r2SCAN predicts that AlGa3Sr3 (C2/m, no. 12) has a 4s orbital population per Ga atom (occupied states) of 1.3, a band center ε_4s − E_F of occupied Ga states of -5.99 eV, a 4p orbital population per Ga atom (occupied states) of 2.8, a band center ε_4p − E_F of occupied Ga states of -1.67 eV, a 3p orbital population per Al atom (occupied states) of 2.4 and a band center ε_3p − E_F of occupied Al states of -2.51 eV.